First-principles data

intermetallic LaRuSn (C2/m), (0 0 1) face, 19.9 Å film | r2SCAN | mean distance to the nearest neighbour 2.574 Å | distance between the film's outermost nuclei 18.35 Å | shortest distance between two atoms 2.395 Å
lithium gold sulfide (LiAuS2) (C2/m), (1 0 0) face, 10.1 Å film | HSE06 | mean distance to the nearest neighbour 2.389 Å | distance between the film's outermost nuclei 8.446 Å